Computed values

Formula  Space group  Method  Result
MgAl2GeN4  #121  r²SCAN  self-trapped hole level depth 0.94 eV; stabilisation energy of the self-trapped hole relative to the delocalised hole 0.30 eV
Zn4GaAl5S12  #1  r²SCAN  self-trapped hole level depth 2.17 eV; stabilisation energy of the self-trapped hole relative to the delocalised hole 1.00 eV
alpha-aluminum fluoride  #167  r²SCAN  self-trapped hole level depth 4.07 eV; stabilisation energy of the self-trapped hole relative to the delocalised hole 1.62 eV
Rb31Ga(BF4)2Br24Cl6  #160  r2SCAN+rVV10  self-trapped hole level depth 2.90 eV; stabilisation energy of the self-trapped hole relative to the delocalised hole 1.39 eV
lithium teflate  #2  r2SCAN+rVV10  self-trapped hole level depth 2.90 eV; stabilisation energy of the self-trapped hole relative to the delocalised hole 1.32 eV
Mg15ZnS16  #111  r²SCAN  self-trapped hole level depth 0.73 eV; stabilisation energy of the self-trapped hole relative to the delocalised hole 0.14 eV
AgInZrF8  #2  r²SCAN  self-trapped hole level depth 2.62 eV; stabilisation energy of the self-trapped hole relative to the delocalised hole 1.26 eV
gold(II) sulfate  #61  r2SCAN+rVV10  self-trapped hole level depth 0.73 eV; stabilisation energy of the self-trapped hole relative to the delocalised hole 0.23 eV
La6MoO12  #148  r²SCAN  self-trapped hole level depth 1.91 eV; stabilisation energy of the self-trapped hole relative to the delocalised hole 0.69 eV
CsRbC2O4  #62  r2SCAN+rVV10  self-trapped hole level depth 3.11 eV; stabilisation energy of the self-trapped hole relative to the delocalised hole 1.25 eV
Ca2Si3O8  #14  r²SCAN  self-trapped hole level depth 2.50 eV; stabilisation energy of the self-trapped hole relative to the delocalised hole 0.93 eV; depth of the self-trapped hole level on O 2.50 eV
LuYO2(O2)  Cm  r²SCAN  self-trapped hole level depth 1.87 eV; stabilisation energy of the self-trapped hole relative to the delocalised hole 0.68 eV
BaZn3(NH2)3ClF4  #1  r²SCAN  self-trapped hole level depth 1.92 eV; stabilisation energy of the self-trapped hole relative to the delocalised hole 0.85 eV
Li7TaO6  #146  r²SCAN  self-trapped hole level depth 2.44 eV; stabilisation energy of the self-trapped hole relative to the delocalised hole 0.92 eV
hafnium titanate  #18  r²SCAN  self-trapped hole level depth 1.75 eV; stabilisation energy of the self-trapped hole relative to the delocalised hole 0.58 eV
β-yttrium fluoride  -  r²SCAN  self-trapped hole level depth 4.24 eV; stabilisation energy of the self-trapped hole relative to the delocalised hole 1.57 eV
NaBaB5O9  #14  r²SCAN  self-trapped hole level depth 2.58 eV; stabilisation energy of the self-trapped hole relative to the delocalised hole 1.24 eV
Ca3(PO4)2  R-3m  r²SCAN  self-trapped hole level depth 2.54 eV; stabilisation energy of the self-trapped hole relative to the delocalised hole 0.98 eV; depth of the self-trapped hole level on O 2.54 eV
Bi2MoO6  #29  r²SCAN  self-trapped hole level depth 0.91 eV; stabilisation energy of the self-trapped hole relative to the delocalised hole 0.26 eV
arsenic pentasulfide  #43  r2SCAN+rVV10  self-trapped hole level depth 0.60 eV; stabilisation energy of the self-trapped hole relative to the delocalised hole 0.15 eV
CaGa2O4  P21/c  r²SCAN  self-trapped hole level depth 2.87 eV; stabilisation energy of the self-trapped hole relative to the delocalised hole 1.22 eV
GaS2  #2  r2SCAN+rVV10  self-trapped hole level depth 0.69 eV; stabilisation energy of the self-trapped hole relative to the delocalised hole 0.25 eV
K2SnSe2S  #12  r2SCAN+rVV10  self-trapped hole level depth 1.70 eV; stabilisation energy of the self-trapped hole relative to the delocalised hole 0.55 eV
calcium stannate  #62  r²SCAN  self-trapped hole level depth 1.68 eV; stabilisation energy of the self-trapped hole relative to the delocalised hole 0.58 eV
cubic zirconium tungstate  #198  r²SCAN  self-trapped hole level depth 2.67 eV; stabilisation energy of the self-trapped hole relative to the delocalised hole 1.04 eV
ZrTi2O6  #1  r²SCAN  self-trapped hole level depth 1.46 eV; stabilisation energy of the self-trapped hole relative to the delocalised hole 0.48 eV; depth of the self-trapped hole level on O 1.46 eV
Li2Ga2TiGeO8  #19  r²SCAN  self-trapped hole level depth 2.09 eV; stabilisation energy of the self-trapped hole relative to the delocalised hole 0.92 eV
lithium thiogallate  #156  r2SCAN+rVV10  self-trapped hole level depth 1.20 eV; stabilisation energy of the self-trapped hole relative to the delocalised hole 0.25 eV
Na3ErI6  #5  r2SCAN+rVV10  self-trapped hole level depth 1.58 eV; stabilisation energy of the self-trapped hole relative to the delocalised hole 0.39 eV
strontium germanate  #221  r²SCAN  self-trapped hole level depth 0.89 eV; stabilisation energy of the self-trapped hole relative to the delocalised hole 0.19 eV
Na3Li(C2O4)2  #2  r2SCAN+rVV10  self-trapped hole level depth 3.31 eV; stabilisation energy of the self-trapped hole relative to the delocalised hole 1.32 eV
LiMgZn12AlGeF32  #1  r2SCAN+rVV10  self-trapped hole level depth 3.43 eV; stabilisation energy of the self-trapped hole relative to the delocalised hole 1.80 eV